Mo4Cr4CN7 (P3m1), In substituting for Cr (site 4 of 4), 25% In; PBE (remark: doubtful); mean distance from the doped site to its 6 nearest neighbours 2.649 Å; change in volume per atom 10.52 %
monoclinic Ni3PdSi4 (Pm), Pt-for-Ni substitution (site 1 of 3), x_Pt = 16.7%; PBEsol; density of states within about 0.4 eV of the Fermi level 0.312 states/eV per atom
Pb6S5Se (P2/m), (110) surface, 7.4 Å film; BLYP (remark: doubtful: it includes the strain energy of another functional's geometry); surface energy 0.3 J/m2
hexagonal Al3ScC3 (P63/mmc), neutral C-site vacancy (3-fold site), 56-atom host supercell; PBE; mean outward shift of the defect site's first shell of neighbours 0.101 Å; largest shift of a host atom 0.224 Å